Relaxed structures from a DFT study of these cases:
- an O vacancy with added H near the interface of amorphous ZrO2 on amorphous Al2O3
- an O vacancy near the interface of amorphous ZrO2 on amorphous Al2O3

They can include metastable forms and reference structures, such as a clean host or a free molecule. Learned potentials proposed many of the starting structures, and made any amorphous part.

A periodic cell (Al52HO157Zr40, charge +3), relaxed in r2SCAN:
250
Lattice="11 0 0 0 11 0 0 0 23.5601" pbc="T T T"
Al 7.71 5.711 -0.002
O 0.664 4.536 0.129
Zr 10.975 6.599 0.127
Al 3.243 7.156 0.133
Zr 4.573 2.241 0.435
Zr 1.079 9.511 0.366
O 9.562 3.13 0.509
O 7.071 7.259 0.528
O 2.265 0.19 0.577
O 3.695 5.423 0.558
Zr 8.108 1.792 0.803
O 10.056 8.338 0.958
Zr 8 8.957 0.971
Zr 4.448 10.005 1.095
O 1.602 7.584 1.305
O 8.588 10.957 1.421
O 4.336 7.779 1.466
O 0.79 1.967 1.639
O 7.399 4.962 1.599
O 6.301 9.84 1.73
Zr 5.322 5.782 1.899
O 4.344 1.042 2.005
O 4.957 3.656 2.023
Zr 10.975 3.831 2.143
O 10.174 5.911 2.068
O 0.665 9.873 2.345
O 6.961 1.614 2.595
O 3.242 9.863 2.734
Zr 2.021 0.62 2.757
O 1.619 4.341 3.008
Zr 10.559 8.122 2.972
O 8.487 8.926 3.053
Zr 2.938 7.916 3.273
Zr 8.272 5.353 3.383
O 3.909 6.124 3.39
O 6.618 6.691 3.377
Zr 7.445 10.775 3.437
Zr 5.191 2.353 3.589
O 9.506 3.65 3.607
O 1.161 7.074 3.948
O 3.269 1.618 4.088
O 9.073 0.764 4.202
O 6.938 3.928 4.215
O 9.384 6.973 4.372
O 6.033 9.569 4.42
O 0.965 0.764 4.475
Zr 2.686 4.894 4.569
O 4.412 3.856 4.744
Zr 7.439 7.946 4.848
O 10.893 9.028 4.88
Zr 8.348 2.528 5.03
O 6.496 1.464 5.177
O 3.392 8.353 5.179
Zr 10.392 10.857 5.512
O 1.705 3.369 5.59
O 8.433 9.688 5.622
O 7.506 5.992 5.719
Zr 0.09 7.152 5.82
Zr 2.366 1.425 5.957
Zr 5.838 4.718 6.01
O 1.682 5.856 6.131
Zr 4.779 9.438 6.118
O 4.196 0.411 6.245
O 10.048 1.994 6.319
O 10.205 5.381 6.423
O 4.211 5.898 6.476
O 6.467 8.285 6.616
O 7.729 3.513 6.715
O 1.367 10.859 6.764
O 4.859 3.221 7.228
Zr 0.708 4.13 7.193
Zr 5.797 1.371 7.417
O 1.047 8.019 7.417
Zr 8.441 5.354 7.543
O 9.966 10.422 7.545
Zr 7.875 9.557 7.59
O 7.817 0.775 7.672
Zr 2.917 6.856 7.66
O 9.004 7.562 7.814
O 1.64 2.383 7.893
O 5.856 10.304 7.915
O 6.399 5.269 8.036
O 3.739 8.715 7.984
Zr 9.532 1.618 8.259
O 9.953 3.758 8.424
Zr 0.796 9.844 8.375
O 1.54 5.427 8.565
O 4.01 0.946 8.818
Zr 5.076 4.169 9.054
O 6.203 2.395 9.236
O 0.074 0.742 9.431
O 4.068 6.048 9.436
Zr 4.391 10.011 9.516
O 8.602 5.653 9.591
O 8.498 9.493 9.607
Zr 2.346 1.736 9.704
O 2.24 10.358 9.833
O 3.151 3.646 9.881
Zr 9.476 7.567 9.886
O 0.098 8.781 10.064
O 5.853 8.456 10.186
O 9.067 2.191 10.267
O 2.26 7.381 10.416
Zr 9.582 4.172 10.535
Zr 2.029 5.309 10.53
O 5.933 10.957 10.639
O 0.628 3.673 10.753
O 5.651 4.012 11.104
O 10.677 6.087 11.082
Zr 4.511 7.225 11.075
Zr 5.782 1.875 11.165
Zr 7.333 9.642 11.228
Zr 10.302 0.79 11.361
O 3.864 1.57 11.415
Zr 1.64 9.015 11.49
O 3.748 9.096 11.458
O 1.435 1.414 11.613
O 8.479 7.847 11.599
O 8.39 0.283 12.086
O 8.323 4.355 12.208
O 3.254 5.872 12.225
O 6.212 6.514 12.243
Al 6.576 4.792 12.312
Al 0.893 3.036 12.416
O 10.954 10.156 12.373
Al 2.858 1.19 12.833
O 10.447 2.132 12.922
Al 10.749 6.218 12.859
O 6.573 1.96 13.047
Al 7.589 7.331 13.081
O 1.069 7.437 13.13
O 0.662 4.701 13.182
O 7.012 9.07 13.204
O 2.164 10.494 13.363
O 2.263 2.809 13.562
Al 8.186 1.165 13.654
O 9.079 6.282 13.717
O 4.339 0.563 13.794
Al 2.694 6.581 13.752
O 6.614 4.543 14.075
O 3.526 8.154 14.132
Al 0.362 10.672 14.073
Al 8.406 4.448 14.169
H 0.629 8.36 14.322
Al 3.602 9.993 14.39
Al 5.681 1.425 14.479
O 8.63 2.719 14.518
O 9.592 0.256 14.58
Al 1.535 4.043 14.798
O 4.403 5.812 14.777
O 7.043 0.317 14.927
Al 6.878 9.492 14.903
O 6.725 7.388 14.953
O 0.347 9.075 14.997
O 0.816 1.108 15.13
Al 10.257 2.157 15.091
O 1.973 5.767 15.192
Al 4.82 7.497 15.208
Al 5.405 4.51 15.353
O 10.84 3.904 15.495
O 5.168 9.382 15.51
O 5.253 2.69 15.673
O 8.44 9.141 15.83
O 3.118 10.815 15.912
O 8.349 5.151 15.999
Al 8.051 7.039 16.101
Al 2.192 1.317 16.195
O 2.357 3.165 16.172
Al 10.2 8.69 16.281
Al 8.996 10.93 16.324
O 9.829 7.023 16.404
Al 10.316 5.239 16.641
O 9.686 1.594 16.682
Al 2.51 6.051 16.874
O 3.966 7.322 16.889
O 5.801 4.903 17.089
Al 4.279 10.248 17.177
O 10.3 10.043 17.389
Al 5.511 2.283 17.451
Al 7.566 4.662 17.55
O 0.825 5.827 17.521
O 7.172 7.135 17.65
O 5.339 0.586 17.672
O 7.192 2.891 17.682
O 7.943 0.183 17.777
O 2.551 1.484 17.896
Al 8.556 1.849 17.91
Al 2.559 3.292 17.984
Al 5.407 7.55 18.023
O 3.221 5.018 18.075
O 9.665 4.503 18.153
O 5.394 9.256 18.197
O 2.811 10.002 18.295
O 4.428 3.064 18.654
Al 4.911 4.871 18.713
Al 6.688 10.391 18.774
O 1.115 3.552 19.041
Al 2.056 8.768 19.132
Al 0.187 5.101 19.195
Al 10.545 10.479 19.153
O 7.567 5.156 19.253
Al 2.62 0.522 19.429
O 5.125 6.533 19.377
Al 7.9 7.044 19.41
O 9.201 2.188 19.456
O 0.414 8.96 19.535
O 0.788 0.629 19.63
O 9.61 6.907 19.641
O 7.565 8.963 19.556
Al 8.811 3.976 19.872
O 1.094 6.341 20.136
O 6.632 0.51 20.256
Al 0.857 2.322 20.332
O 2.958 7.991 20.305
O 2.63 2.027 20.439
O 9.394 10.824 20.444
O 5.28 4.427 20.507
Al 10.877 7.589 20.558
Al 8.206 1.341 20.737
Al 3.877 3.214 20.654
O 3.68 10.641 20.689
O 10.296 4.344 20.756
O 7.801 3.12 21.1
Al 2.631 6.34 21.063
O 7.138 7.062 21.081
Al 5.652 6.109 21.214
Al 7.2 8.807 21.279
Al 5.205 0.327 21.434
O 2.892 4.559 21.354
Al 3.951 8.907 21.477
O 4.984 2.235 21.627
O 5.625 9.441 21.667
Al 6.316 3.487 21.877
O 4.276 6.987 21.977
O 0.362 2.424 22.06
O 0.052 8.133 22.223
Al 9.525 10.627 22.199
O 8.454 1.006 22.466
O 8.369 9.317 22.498
Al 10.302 3.881 22.555
O 6.355 5.113 22.599
O 1.895 6.39 22.692
O 9.356 5.539 22.921
O 0.043 10.974 22.986
Al 2.427 4.564 23.145
O 3.086 8.957 23.092
O 4.986 0.345 23.211
O 2.699 2.79 23.42
Al 1.201 1.553 23.461
O 6.518 2.695 23.511

A periodic cell (Al52HO157Zr40, charge +3), relaxed in r2SCAN:
250
Lattice="11 0 0 0 11 0 0 0 23.5601" pbc="T T T"
Al 7.711 5.71 0.021
O 0.664 4.536 0.132
Al 3.206 7.161 0.137
Zr 10.96 6.595 0.15
Zr 4.58 2.261 0.443
Zr 1.072 9.519 0.399
O 9.572 3.129 0.504
O 3.677 5.429 0.541
O 7.075 7.264 0.528
O 2.261 0.189 0.589
Zr 8.119 1.79 0.816
O 10.061 8.345 0.975
Zr 7.995 8.969 0.997
Zr 4.447 10.005 1.082
O 1.609 7.574 1.283
O 4.33 7.785 1.444
O 8.606 10.956 1.405
O 0.8 1.974 1.65
O 7.395 4.965 1.615
O 6.296 9.861 1.735
Zr 5.307 5.798 1.903
O 4.336 1.06 2.002
O 4.957 3.671 2.018
O 10.18 5.915 2.066
Zr 10.974 3.836 2.161
O 0.681 9.857 2.373
O 6.955 1.612 2.582
O 3.251 9.87 2.718
Zr 2.039 0.63 2.773
O 1.605 4.353 3.032
Zr 10.541 8.115 3.001
O 8.474 8.933 3.066
Zr 2.92 7.929 3.276
Zr 8.242 5.341 3.416
O 3.888 6.136 3.38
O 6.596 6.694 3.378
Zr 7.424 10.786 3.478
Zr 5.194 2.365 3.593
O 9.496 3.649 3.611
O 1.148 7.082 3.961
O 3.285 1.611 4.105
O 9.082 0.764 4.19
O 6.92 3.909 4.224
O 9.363 6.965 4.376
O 6.019 9.552 4.425
O 0.973 0.764 4.481
Zr 2.676 4.918 4.599
O 4.401 3.87 4.737
Zr 7.425 7.946 4.854
O 10.866 9.018 4.902
Zr 8.347 2.517 5.038
O 6.511 1.418 5.138
O 3.379 8.376 5.159
Zr 10.392 10.861 5.519
O 1.72 3.369 5.598
O 8.408 9.707 5.613
O 7.491 5.972 5.704
Zr 0.058 7.148 5.86
Zr 2.369 1.417 5.977
Zr 5.804 4.729 6.025
Zr 4.767 9.424 6.135
O 1.655 5.863 6.155
O 4.195 0.399 6.252
O 10.042 1.986 6.323
O 10.187 5.349 6.404
O 4.173 5.899 6.481
O 6.466 8.272 6.624
O 7.714 3.491 6.718
O 1.356 10.851 6.766
O 4.852 3.206 7.226
Zr 0.696 4.113 7.194
Zr 5.785 1.356 7.438
O 1.036 8.017 7.438
Zr 8.43 5.329 7.538
O 9.954 10.421 7.545
Zr 7.868 9.561 7.588
O 7.806 0.768 7.673
Zr 2.881 6.851 7.723
O 9.033 7.538 7.779
O 1.63 2.365 7.893
O 5.853 10.292 7.924
O 6.384 5.255 8.028
O 3.739 8.707 7.977
Zr 9.521 1.61 8.273
O 9.938 3.749 8.42
Zr 0.785 9.848 8.395
O 1.525 5.386 8.571
O 4.008 0.938 8.817
Zr 5.071 4.144 9.066
O 6.196 2.372 9.249
O 0.055 0.732 9.442
O 4.096 6.012 9.434
Zr 4.372 9.998 9.528
O 8.572 5.637 9.581
O 8.486 9.47 9.594
Zr 2.337 1.728 9.71
O 2.234 10.367 9.82
O 3.147 3.641 9.885
Zr 9.463 7.546 9.875
O 0.082 8.764 10.068
O 5.857 8.451 10.183
O 9.05 2.186 10.265
O 2.282 7.367 10.277
Zr 9.572 4.164 10.535
Zr 2.028 5.316 10.54
O 0.618 3.677 10.741
O 5.914 10.942 10.656
O 5.668 3.998 11.115
O 10.637 6.075 11.054
Zr 4.528 7.204 11.06
Zr 5.774 1.859 11.183
Zr 7.333 9.636 11.226
Zr 10.297 0.781 11.387
O 3.85 1.57 11.407
O 3.722 9.053 11.439
Zr 1.608 8.969 11.51
O 1.419 1.423 11.614
O 8.477 7.837 11.599
O 8.371 0.285 12.091
O 8.341 4.374 12.232
O 3.271 5.889 12.218
O 6.219 6.5 12.25
Al 6.588 4.78 12.33
Al 0.875 3.044 12.405
O 10.954 10.155 12.375
Al 2.839 1.186 12.823
Al 10.742 6.248 12.83
O 10.41 2.169 12.899
O 1.115 7.407 12.914
O 6.576 1.986 13.058
Al 7.59 7.33 13.087
O 0.646 4.718 13.162
O 6.996 9.065 13.192
O 2.181 10.484 13.32
O 2.256 2.827 13.544
Al 8.186 1.171 13.667
Al 2.608 6.649 13.691
O 4.345 0.561 13.764
O 9.104 6.312 13.753
O 6.646 4.556 14.102
O 3.545 8.143 14.103
Al 0.392 10.561 14.121
Al 8.441 4.456 14.178
Al 3.59 9.986 14.36
Al 5.674 1.418 14.47
O 9.579 0.273 14.587
O 8.631 2.725 14.551
Al 1.531 4.061 14.769
O 7.024 0.31 14.918
O 4.404 5.78 14.853
O 6.731 7.382 14.942
Al 6.876 9.492 14.888
O 0.83 1.119 15.091
Al 10.264 2.127 15.084
O 1.952 5.798 15.143
O 0.436 9.136 15.105
Al 4.824 7.477 15.175
Al 5.426 4.493 15.361
O 10.844 3.906 15.491
O 5.166 9.373 15.508
O 5.27 2.68 15.684
O 8.448 9.105 15.805
O 3.148 10.855 15.875
O 8.408 5.19 16.028
Al 8.083 7.126 16.102
Al 2.193 1.331 16.164
O 2.372 3.194 16.159
Al 10.302 8.707 16.252
Al 9.019 10.898 16.331
Al 10.336 5.237 16.646
O 9.831 7.071 16.627
O 9.721 1.571 16.7
Al 2.552 6.033 16.812
O 3.94 7.338 16.879
O 5.819 4.89 17.101
Al 4.287 10.267 17.129
Al 5.539 2.289 17.455
Al 7.564 4.674 17.526
O 0.879 5.772 17.513
O 10.234 10.008 17.459
O 7.134 7.179 17.615
O 5.335 0.599 17.699
O 7.225 2.903 17.693
O 7.915 0.179 17.76
O 2.578 1.486 17.872
Al 8.567 1.823 17.903
Al 2.619 3.287 17.956
Al 5.368 7.584 17.972
O 3.251 5.04 18.08
O 9.756 4.52 18.201
O 5.362 9.277 18.18
O 2.816 10.008 18.248
H 9.814 7.274 18.591
O 4.449 3.076 18.659
Al 4.935 4.893 18.719
Al 6.645 10.413 18.766
O 1.203 3.473 19.068
Al 2.084 8.758 19.068
Al 0.299 4.97 19.173
O 7.627 5.193 19.224
Al 10.559 10.47 19.165
Al 2.663 0.5 19.392
O 5.252 6.568 19.36
Al 7.673 7.072 19.395
O 9.217 2.172 19.451
O 9.511 7.154 19.515
O 0.444 8.928 19.512
O 0.831 0.587 19.639
O 7.455 8.959 19.583
Al 8.843 3.967 19.851
O 1.023 6.316 20.124
O 6.63 0.504 20.269
O 2.953 7.947 20.252
Al 0.93 2.248 20.361
O 2.691 1.969 20.457
O 5.282 4.458 20.506
O 9.402 10.798 20.451
Al 3.895 3.21 20.642
Al 10.906 7.61 20.576
Al 8.208 1.339 20.732
O 3.705 10.597 20.652
O 10.303 4.38 20.753
Al 2.603 6.323 21.048
O 7.801 3.133 21.066
O 7.163 7.054 21.133
O 2.873 4.547 21.327
Al 5.654 6.109 21.262
Al 7.177 8.816 21.324
Al 5.196 0.322 21.441
Al 3.936 8.883 21.462
O 5.008 2.248 21.618
O 5.603 9.426 21.728
Al 6.335 3.482 21.886
O 4.255 6.982 21.954
O 0.378 2.424 22.054
O 10.993 8.123 22.218
Al 9.521 10.633 22.215
O 8.467 1.026 22.457
O 8.36 9.33 22.515
Al 10.309 3.882 22.555
O 6.352 5.104 22.621
O 1.87 6.391 22.665
O 9.349 5.537 22.919
O 0.045 10.974 22.99
Al 2.419 4.561 23.137
O 3.054 8.951 23.066
O 4.958 0.364 23.206
O 2.702 2.791 23.411
Al 1.207 1.556 23.477
O 6.534 2.688 23.51

A periodic cell (Al52HO157Zr40, charge +3), relaxed in r2SCAN:
250
Lattice="11 0 0 0 11 0 0 0 23.5601" pbc="T T T"
Al 7.706 5.703 0.01
O 0.658 4.527 0.139
Zr 10.968 6.595 0.141
Al 3.235 7.145 0.152
Zr 4.559 2.222 0.44
Zr 1.085 9.505 0.391
O 9.55 3.12 0.524
O 7.06 7.247 0.54
O 2.267 0.184 0.588
O 3.69 5.413 0.564
Zr 8.097 1.775 0.813
O 10.058 8.335 0.968
Zr 7.989 8.947 0.991
Zr 4.446 9.994 1.105
O 1.603 7.574 1.314
O 8.587 10.947 1.429
O 4.333 7.77 1.475
O 0.788 1.965 1.643
O 7.387 4.951 1.607
O 6.297 9.84 1.739
Zr 5.311 5.774 1.912
O 4.342 1.03 2.011
O 4.947 3.644 2.019
O 10.17 5.909 2.077
Zr 10.97 3.826 2.161
O 0.664 9.864 2.362
O 6.951 1.605 2.595
O 3.234 9.857 2.735
Zr 2.02 0.619 2.764
O 1.606 4.35 3.023
Zr 10.548 8.111 2.99
O 8.477 8.919 3.062
Zr 2.924 7.914 3.285
Zr 8.255 5.345 3.396
O 3.897 6.123 3.399
O 6.603 6.69 3.377
Zr 7.437 10.773 3.464
Zr 5.185 2.353 3.592
O 9.493 3.65 3.615
O 1.147 7.077 3.968
O 3.268 1.611 4.093
O 9.077 0.776 4.184
O 6.915 3.918 4.214
O 9.363 6.967 4.378
O 6.011 9.551 4.418
O 0.957 0.774 4.473
Zr 2.667 4.912 4.593
O 4.39 3.857 4.739
Zr 7.422 7.943 4.846
O 10.863 9.022 4.895
Zr 8.334 2.523 5.03
O 6.496 1.437 5.162
O 3.377 8.358 5.182
Zr 10.384 10.867 5.503
O 1.7 3.371 5.591
O 8.399 9.723 5.595
O 7.481 5.98 5.705
Zr 0.049 7.152 5.853
Zr 2.362 1.426 5.962
Zr 5.8 4.723 6.01
Zr 4.765 9.433 6.124
O 4.186 0.407 6.247
O 1.648 5.862 6.152
O 10.031 1.994 6.317
O 10.18 5.351 6.397
O 4.168 5.891 6.487
O 6.465 8.283 6.62
O 7.698 3.501 6.713
O 1.352 10.862 6.753
O 4.835 3.212 7.221
Zr 0.69 4.123 7.188
Zr 5.78 1.371 7.425
O 1.035 8.028 7.428
Zr 8.417 5.338 7.52
O 9.949 10.433 7.535
Zr 7.86 9.575 7.569
O 7.8 0.776 7.671
Zr 2.881 6.865 7.699
O 9.039 7.553 7.753
O 1.625 2.378 7.89
O 5.846 10.304 7.918
O 6.37 5.265 8.021
O 3.738 8.717 7.982
Zr 9.518 1.613 8.262
O 9.93 3.756 8.409
Zr 0.779 9.859 8.373
O 1.511 5.412 8.569
O 4.005 0.953 8.818
Zr 5.053 4.163 9.048
O 6.189 2.397 9.24
O 0.054 0.744 9.439
O 4.069 6.029 9.445
Zr 4.374 10.015 9.52
O 8.558 5.656 9.558
O 8.47 9.473 9.576
Zr 2.329 1.741 9.706
Zr 9.458 7.561 9.844
O 2.227 10.381 9.81
O 3.128 3.657 9.886
O 0.069 8.788 10.048
O 5.843 8.465 10.196
O 9.045 2.195 10.252
O 2.27 7.394 10.306
Zr 9.564 4.177 10.499
Zr 2.017 5.337 10.528
O 0.606 3.699 10.737
O 5.917 10.959 10.651
O 10.629 6.085 11.019
O 5.628 4.02 11.1
Zr 4.495 7.23 11.069
Zr 5.755 1.878 11.169
Zr 7.334 9.649 11.214
Zr 10.294 0.818 11.383
O 3.836 1.575 11.402
O 3.715 9.085 11.448
Zr 1.597 9.035 11.475
O 1.41 1.447 11.617
O 8.476 7.84 11.577
O 8.375 0.297 12.085
O 8.316 4.366 12.183
Al 6.572 4.798 12.289
O 3.231 5.952 12.267
O 6.195 6.52 12.259
Al 0.869 3.083 12.4
O 10.956 10.193 12.365
Al 2.827 1.219 12.829
Al 10.689 6.274 12.79
O 10.408 2.21 12.902
O 1.009 7.488 12.896
O 6.563 1.999 13.04
Al 7.595 7.335 13.065
O 0.644 4.781 13.157
O 7.023 9.07 13.188
O 2.195 10.486 13.318
O 2.247 2.878 13.526
Al 2.454 6.763 13.647
Al 8.179 1.188 13.654
O 9.068 6.284 13.7
O 4.319 0.62 13.783
Al 8.431 4.45 14.117
O 6.637 4.561 14.051
O 3.553 8.117 14.136
Al 0.402 10.571 14.114
Al 3.609 10.014 14.371
Al 5.677 1.443 14.47
O 8.619 2.734 14.533
O 9.584 0.294 14.584
Al 1.515 4.11 14.759
O 7.035 0.35 14.896
O 6.766 7.362 14.929
Al 6.929 9.555 14.867
Al 10.266 2.124 15.047
O 0.851 1.13 15.059
O 4.478 5.719 15.083
Al 4.943 7.552 15.138
O 0.435 9.158 15.105
O 1.995 5.851 15.152
Al 5.599 4.441 15.432
O 5.208 9.431 15.419
O 10.822 3.907 15.452
O 5.321 2.678 15.72
O 8.447 9.128 15.813
O 3.169 10.864 15.9
O 8.326 5.153 15.998
O 2.353 3.229 16.129
Al 8.101 7.088 16.096
Al 2.197 1.35 16.157
Al 10.28 8.695 16.225
Al 3.262 5.934 16.405
O 9.87 7.01 16.411
Al 9.065 10.924 16.353
Al 10.158 5.127 16.607
O 9.752 1.6 16.69
O 4.221 7.41 16.834
O 5.857 4.861 17.177
Al 4.329 10.278 17.154
O 10.246 9.993 17.45
Al 5.519 2.314 17.52
Al 7.616 4.669 17.64
O 0.596 5.655 17.612
H 0.577 6.612 17.574
O 5.315 0.63 17.74
O 7.27 7.098 17.675
O 7.955 0.221 17.761
O 7.203 2.886 17.787
O 2.494 1.548 17.868
Al 8.618 1.883 17.916
Al 2.493 3.37 17.943
O 3.224 5.1 17.929
Al 5.55 7.586 18.036
O 9.493 4.356 18.125
O 5.488 9.293 18.137
O 2.872 10.04 18.27
O 4.355 3.117 18.669
Al 4.886 4.905 18.736
Al 6.744 10.401 18.775
O 1.071 3.568 19.067
Al 2.127 8.864 19.183
Al 10.547 10.438 19.168
Al 0.069 5.073 19.319
Al 2.638 0.557 19.384
O 7.565 5.168 19.356
O 5.155 6.568 19.373
O 9.243 2.126 19.504
Al 7.961 7.016 19.459
O 0.458 8.919 19.513
O 0.803 0.585 19.623
O 9.689 6.816 19.625
O 7.599 8.935 19.561
Al 8.735 3.895 19.909
O 1.099 6.285 20.163
O 6.645 0.459 20.279
Al 0.84 2.279 20.325
O 2.956 7.971 20.319
O 2.612 2.014 20.439
O 5.251 4.442 20.513
O 9.41 10.762 20.473
Al 3.855 3.207 20.641
Al 10.927 7.572 20.563
O 3.659 10.615 20.677
Al 8.212 1.282 20.752
O 10.209 4.318 20.784
O 7.726 3.033 21.077
Al 2.635 6.322 21.079
O 7.172 7.07 21.116
Al 5.68 6.11 21.218
Al 7.207 8.816 21.288
Al 5.186 0.306 21.428
O 2.879 4.543 21.362
Al 3.954 8.877 21.497
O 4.962 2.217 21.606
O 5.619 9.425 21.662
Al 6.283 3.465 21.882
O 4.285 6.97 21.982
O 0.355 2.419 22.058
O 0.045 8.129 22.222
Al 9.538 10.6 22.23
O 8.478 0.99 22.481
O 8.359 9.311 22.523
Al 10.296 3.865 22.585
O 6.377 5.093 22.585
O 1.893 6.384 22.703
O 9.356 5.532 22.941
O 0.056 10.968 23
O 3.085 8.942 23.103
O 4.968 0.327 23.205
Al 2.421 4.553 23.155
O 2.69 2.78 23.424
Al 1.197 1.544 23.465
O 6.5 2.669 23.508
